Simulation summary

At the r2SCAN+rVV10 level, B$_{12}$Cl$_2$H$_{12}$Li$_4$ in R$\bar{3}$, rhombohedral shows an enthalpy of formation of -0.55 eV per atom.
At the r2SCAN+U level, Fe$_4$O$_5$ in Cmcm, orthorhombic shows an enthalpy of formation of -1.52 eV per atom.
At the optB86b-vdW level, (H$_3$O)I·H$_2$O in P1, triclinic shows an enthalpy of formation of -0.78 eV per atom.
According to r2SCAN meta-GGA, Ba3MoB2O9 in P1 has an enthalpy of formation of -2.84 eV per atom.
According to r2SCAN meta-GGA, H$_6$LiMgNi$_2$ in P4/mmm, tetragonal has an enthalpy of formation of -0.26 eV per atom.
According to r2SCAN meta-GGA, Mn$_2$SbSn in P$\bar{6}$m2, hexagonal has an enthalpy of formation of -0.14 eV per atom.
At the r2SCAN meta-GGA level, CsRb₂LiW₂O₈ in P-3m1 shows an enthalpy of formation of -2.35 eV per atom.
According to optB86b-vdW, AcOBr in P4/nmm has an enthalpy of formation of -3.14 eV per atom.
At the r2SCAN meta-GGA level, OsSSe in Pca2$_1$, orthorhombic shows an enthalpy of formation of -0.36 eV per atom.
At the r2SCAN+rVV10 level, Ba$_2$Po$_6$Pt in Fm$\bar{3}$m, cubic shows an enthalpy of formation of -0.77 eV per atom.
At the r2SCAN meta-GGA level, LaMnNiSi$_2$ in I$\bar{4}$m2, tetragonal shows an enthalpy of formation of -0.69 eV per atom.
According to r2SCAN meta-GGA, BrKO$_3$ in R3m, rhombohedral has an enthalpy of formation of -0.55 eV per atom. As measured, it has a formation enthalpy of -360.2 kJ/mol (298 K).
At the r2SCAN+U level, CoFO$_3$Sr$_2$ in Fmm2, orthorhombic shows an enthalpy of formation of -2.68 eV per atom.
According to r2SCAN+U, O$_{12}$Sr$_3$V$_2$W$_2$ in P4/mmm, tetragonal has an enthalpy of formation of -2.74 eV per atom.
At the r2SCAN meta-GGA level, BaNiCrS3 in Cmcm shows an enthalpy of formation of -1.28 eV per atom.
According to r2SCAN meta-GGA, NiSbTh in P$\bar{6}$2m, hexagonal has an enthalpy of formation of -0.67 eV per atom.